Simulation summary

1. ThTa₂O₇ [No. 12]: HSE calculated lowest direct bandgap 4.27 eV
2. CsScV2O7 [R3m]: r²SCAN calculated lowest direct bandgap 3.17 eV
3. zinc hydroxide fluoride (Zn(OH)F) [No. 62]: HSE calculated lowest direct bandgap 4.82 eV
4. orthorhombic NaTaO3 [Pnma]: HSE calculated lowest direct bandgap 4.21 eV [measured: band gap = 3.96 eV (perovskite)]
5. BaMgSi [No. 62]: HSE calculated lowest direct bandgap 0.41 eV, density ρ 3.79 g/cm³, formation energy ΔE_cp relative to the most competing phases 48 meV/atom [measured: BaMgSi (anti-PbFCl type, P4/nmm): density = 3.76 g/cm³ (from cell volume, X-ray)]
6. RbCd₄As₃ [No. 166]: HSE calculated lowest direct bandgap 0.06 eV
7. HfH₂Br₂ [No. 115]: HSE calculated lowest direct bandgap 3.81 eV
8. SrGa₂ThO₆ [No. 146]: HSE calculated lowest direct bandgap 5.50 eV
9. LuInGa₂O₆ [No. 33]: r²SCAN calculated lowest direct bandgap 3.10 eV
10. wurtzite-stannite Cu₂HgSiS₄: HSE calculated lowest direct bandgap 1.68 eV, density ρ 5.13 g/cm³, formation energy ΔE_cp relative to the most competing phases -32 meV/atom [measured: density = 5.2271 g/cm³ (orthorhombic, X-ray density)]
11. thorium(IV) oxide (ThO₂) [No. 62]: HSE calculated lowest direct bandgap 5.04 eV [measured: ThO2 (Fm-3m): band gap = 5.75 eV]
12. NaLi₃TiSe₄ [No. 215]: HSE calculated lowest direct bandgap 3.40 eV
13. Hg₂Sb₄O₅Br₄ [No. 5]: HSE calculated lowest direct bandgap 3.15 eV
14. BiIBrCl [No. 62]: r2SCAN+D3 calculated lowest direct bandgap 2.82 eV
15. InGa₂Se₃ [No. 15]: HSE calculated lowest direct bandgap 1.61 eV
16. Ag₃TeI [No. 9]: HSE calculated lowest direct bandgap 1.36 eV